Calculated properties

Co2Be9Ge [P-4m2] by DFT (r2SCAN) => rigidity modulus 158 GPa, Young's modulus 356 GPa
orthorhombic CaNi2SiH [#63] by DFT (r2SCAN) => rigidity modulus 70 GPa, Young's modulus 175 GPa
Er2Re4Mn3B6 [R-3m] by DFT (r2SCAN) => rigidity modulus 131 GPa, Young's modulus 313 GPa
monoclinic CuMo2F8 [#10] by r²SCAN+U => rigidity modulus 17 GPa, Young's modulus 45 GPa